Computed values

According to r2SCAN meta-GGA, CrTiSe4 [P2/m] has a ΔE_f of -0.97 eV atom⁻¹. At the r2SCAN meta-GGA level, a (111) slab of Er4AgAl12 [Im-3m] shows an electron work function of 4.25 eV. At the r2SCAN meta-GGA level, MgIn2C2 [P-3m1] shows a net spin moment of 0.00 μ_B/atom. At the r2SCAN+rVV10 level, a (100) slab of GeTe (germanium(II) telluride) [Pnma] shows a surface energy per unit area of 0.23 J/m2.